transition-state theory on PBEsol run on lone Ru adatom on an Co-doped Ru(0001) surface (1/4 of top-layer sites substituted) (remark: not checked against measurements; the added element's arrangement is assumed) finished: rate per path of hopping in the easiest direction (25 °C) = 44 s⁻¹, rate per path of hopping in the easiest direction (100 °C) = 6900 s⁻¹, rate per path of hopping in the easiest direction (250 °C) = 2.2e+06 s⁻¹, rate per path of hopping in the easiest direction (400 °C) = 5.3e+07 s⁻¹
transition-state theory on RPBE with r2SCAN+rVV10's prefactor run on a single Cu adatom on Cu(100) under 1.5% of biaxial compression (remark: not checked against measurements) finished: rate per path of hopping in the easiest direction (25 °C) = 31000 s⁻¹, rate per path of hopping in the easiest direction (100 °C) = 1.3e+06 s⁻¹, rate per path of hopping in the easiest direction (250 °C) = 9.1e+07 s⁻¹, rate per path of hopping in the easiest direction (400 °C) = 9.6e+08 s⁻¹
transition-state theory on RPBE with r2SCAN+rVV10's prefactor run on single Cu adatom on one pseudomorphic layer of Pt grown on W(110) (remark: not checked against measurements; the added element's arrangement is assumed) finished: rate per path of hopping in the easiest direction (25 °C) = 2.7e+08 s⁻¹, rate per path of hopping in the easiest direction (100 °C) = 1.5e+09 s⁻¹, rate per path of hopping in the easiest direction (250 °C) = 1.1e+10 s⁻¹, rate per path of hopping in the easiest direction (400 °C) = 3.2e+10 s⁻¹
transition-state theory on PBEsol with r2SCAN+rVV10's prefactor run on isolated Cu adatom on Mo(110) under 1.5% biaxial tensile strain (remark: not checked against measurements) finished: rate per path of hopping in the easiest direction (25 °C) = 2e+07 s⁻¹, rate per path of hopping in the easiest direction (100 °C) = 1.8e+08 s⁻¹, rate per path of hopping in the easiest direction (250 °C) = 2.2e+09 s⁻¹, rate per path of hopping in the easiest direction (400 °C) = 8.6e+09 s⁻¹